Calculated properties

Compound & Symmetry & Case & Theory & Remark & Density of states within about 0.4 eV of the Fermi level [states/eV per atom] \\
\hline
Hf6CoP2 & P31m & Nb substituting for Hf (14-fold site), 1 in 18 & r2SCAN+SOC & - & 0.635 \\
MgScGa & P31m & neutral $\mathrm{Va_{Sc}}$, 27-site supercell & hybrid DFT (HSE06) & - & 0.362 \\
1T-PtSe2 & P-3m1 & Te substituting for Pt, 1 in 9 & r2SCAN+D3(BJ) & - & 0.206 \\
ordered MoReS$_{2.5}$Se$_{1.5}$ & Pm & - & r2SCAN+rVV10+SOC & - & 0.397 \\
TaW2MoS8 & P1 & neutral S-on-W antisite (site 1 of 2), 24-atom cell & r2SCAN+D3(BJ) & - & 0.155 \\
YRhZn & P31m & neutral Rh-on-Y antisite, 27-atom cell & r2SCAN+SOC & - & 0.464 \\
LaNi$_{3}$Cu & Imma & neutral $\mathrm{Va_{Ni}}$ (8-fold site), 30-site supercell & DFT (PBEsol) & - & 0.843 \\
NiAs-type AlP & - & $\mathrm{O_{P}}$, substitution level 1/24 & DFT (PBEsol) & doubtful & 0.160 \\